Compound	Space group	Case	Method	Result	measured
LaNiBP	P4/nmm	-	DFT (PBEsol)	cell parameter a 4.031 angstrom; c 7.875 angstrom; volumetric mass density 6.212 g/cc; avg. NN distance r_NN 2.219 angstrom; minimum nearest-neighbour distance 1.937 angstrom	-
GaAlB4N6	P3m1	Si_B defect (site 3 of 4), dopant: Si, 6.25%	DFT (PBE)	cell parameter a 2.787 angstrom; c 13.93 angstrom; average distance from the dopant site to its 4 nearest neighbors 1.791 angstrom; per-atom volume change ΔV/V_0 2.191 %	-
α-CaGe2	-	-	DFT (PBEsol)	cell parameter a 3.993 angstrom; c 10.04 angstrom; volumetric mass density 4.438 g/cc; avg. NN distance r_NN 2.684 angstrom; minimum nearest-neighbour distance 2.542 angstrom	-
AlBNP	P-6m2	O_N defect, sublattice concentration 1/12	PBE+D3(BJ)	cell parameter a 3.161 angstrom; c 6.386 angstrom; average distance from the dopant site to its 3 nearest neighbors 1.864 angstrom; per-atom volume change ΔV/V_0 -1.763 %	-
C15 ScNi2	-	Ta_Sc defect, sublattice concentration 1/8	DFT (PBE)	cell parameter a 6.898 angstrom; average distance from the dopant site to its 16 nearest neighbors 2.861 angstrom; per-atom volume change ΔV/V_0 -0.860 %	-
Cs2LiGaCl6	P4/mmm	-	DFT (PBEsol)	cell parameter a 5.010 angstrom; c 10.38 angstrom; volumetric mass density 3.540 g/cc; avg. NN distance r_NN 2.600 angstrom; average nearest-neighbor distance around Ga (CN = 6) 2.408 angstrom	-
Pb4SnS2Te3	C2/m	-	DFT (PBEsol)	cell parameter a 7.586 angstrom; unit-cell edge length b 4.379 angstrom; c 18.03 angstrom	-
SiGe	Pmma	-	DFT (PBEsol)	cell parameter a 3.926 angstrom; unit-cell edge length b 3.935 angstrom; c 5.551 angstrom; volumetric mass density 3.901 g/cc; avg. NN distance r_NN 2.388 angstrom; closest contact distance among atoms other than hydrogen 2.369 angstrom	-
W2MoSi6	C222	-	DFT (PBEsol)	cell parameter a 4.573 angstrom; unit-cell edge length b 7.930 angstrom; c 6.590 angstrom; volumetric mass density 8.784 g/cc; avg. NN distance r_NN 2.555 angstrom; minimum nearest-neighbour distance 2.548 angstrom	-
thortveitite (Sc2Si2O7)	C2/m	Ti_Sc defect, sublattice concentration 1/6	DFT (PBE)	cell parameter a 6.534 angstrom; unit-cell edge length b 8.571 angstrom; c 4.724 angstrom; average distance from the dopant site to its 6 nearest neighbors 2.090 angstrom; per-atom volume change ΔV/V_0 -0.813 %	-
4H-SiC	P63mc	B substituting for C (site 1 of 2), 1 in 16	DFT (PBE)	cell parameter a 3.107 angstrom; c 10.24 angstrom; average distance from the dopant site to its 4 nearest neighbors 1.958 angstrom; per-atom volume change ΔV/V_0 1.371 %	-
Ga2TeSe	P3m1	-	PBE+D3(BJ)	cell parameter a 3.939 angstrom; c 16.14 angstrom; volumetric mass density 5.299 g/cc; avg. NN distance r_NN 2.513 angstrom; mean layer spacing 8.069 angstrom	-
GeSi2O6	C2	Ga_Ge defect, sublattice concentration 1/4	DFT (PBEsol)	cell parameter a 8.762 angstrom; unit-cell edge length b 4.927 angstrom; c 5.516 angstrom; average distance from the dopant site to its 4 nearest neighbors 1.819 angstrom; per-atom volume change ΔV/V_0 1.428 %	-
Pt5Pd3	P2/m	In_Pd defect (next to 6 Pd and 6 Pt), dopant: In, 16.7%	DFT-LDA	cell parameter a 5.517 angstrom; unit-cell edge length b 2.738 angstrom; c 7.851 angstrom; average distance from the dopant site to its 12 nearest neighbors 2.764 angstrom; per-atom volume change ΔV/V_0 1.721 %	-
Sn4SSe7	P3m1	Cl_Se defect (site 5 of 7), sublattice concentration 1/21	PBE+D3(BJ)	cell parameter a 3.828 angstrom; c 23.92 angstrom; average distance from the dopant site to its 3 nearest neighbors 2.808 angstrom; per-atom volume change ΔV/V_0 0.518 %	-
HfZrC2	R-3m	Mo substituting for Hf, 1 in 7	DFT (PBE)	cell parameter a 3.290 angstrom; c 16.13 angstrom; average distance from the dopant site to its 6 nearest neighbors 2.263 angstrom; per-atom volume change ΔV/V_0 -1.528 %	-
ZrWSi4	F222	-	DFT (PBEsol)	cell parameter a 4.806 angstrom; unit-cell edge length b 8.441 angstrom; c 8.672 angstrom; volumetric mass density 7.314 g/cc; avg. NN distance r_NN 2.551 angstrom; average nearest-neighbor distance around Zr (CN = 14) 2.874 angstrom	-
hexagonal Li3P	P6_3/mmc	Se_P defect, sublattice concentration 1/6	DFT (PBE)	cell parameter a 4.238 angstrom; c 7.607 angstrom; average distance from the dopant site to its 11 nearest neighbors 2.719 angstrom; per-atom volume change ΔV/V_0 1.342 %	-
SbAs7	Pm	Si_As defect (site 7 of 7), sublattice concentration 1/28	PBE+D3(BJ)	cell parameter a 6.632 angstrom; unit-cell edge length b 3.829 angstrom; c 7.237 angstrom; average distance from the dopant site to its 3 nearest neighbors 2.489 angstrom; per-atom volume change ΔV/V_0 -0.638 %	-
Ga2Al2PAs3	R3m	-	DFT-LDA	cell parameter a 3.934 angstrom; c 38.55 angstrom	-
NbO2	P63/mmc	-	PBE+D3(BJ)	cell parameter a 2.962 angstrom; c 9.748 angstrom; volumetric mass density 5.600 g/cc; avg. NN distance r_NN 2.076 angstrom; mean layer spacing 4.874 angstrom	NbO2 (tetragonal, I41/a): density = 5.9 g/cm³ (theoretical density)
InGa2N3	Cmc2_1	-	DFT (PBEsol)	cell parameter a 3.281 angstrom; unit-cell edge length b 17.19 angstrom; c 5.367 angstrom	-
Ti3Co3GeSi2	P31m	-	DFT (PBE)	cell parameter a 6.046 angstrom; c 3.773 angstrom	-
Cr2GaC MAX phase	P63/mmc	N substituting for C, 12.5% N	r2SCAN meta-GGA	cell parameter a 2.855 angstrom; c 12.40 angstrom; average distance from the dopant site to its 6 nearest neighbors 1.946 angstrom; per-atom volume change ΔV/V_0 0.066 %	-